TaCoNiAl (F-43m) / DFT (PBEsol) / volume per atom 12.8 Å^3/atom
MnIr4CuCd2 (P4/mmm, no. 123) / DFT (PBEsol) (remark: doubtful: it relaxed to a cell whose proportions differ from the given one's by over 8%) / volume per atom 14.7 Å^3/atom
Ba2CuP2 (Cmc2_1, no. 36) / PET-OMAD-S (machine-learned potential) / volume per atom 28.3 Å^3/atom
LaPdAs (P-6m2, no. 187) / DFT (PBEsol) / volume per atom 21.8 Å^3/atom
MnNi7 (Fm-3m), at 8 GPa / MEAM (force field) / volume per atom 10.7 Å^3/atom
AgAuIn2Te4 (I-42m, no. 121) / r2SCAN meta-GGA / volume per atom 33.7 Å^3/atom
MgCd2Hg2Te5 (Imm2, no. 44) / r2SCAN meta-GGA / volume per atom 35.1 Å^3/atom
C12H4P2Se2 (P-1, no. 2) / HSE06+D3 / volume per atom 15.4 Å^3/atom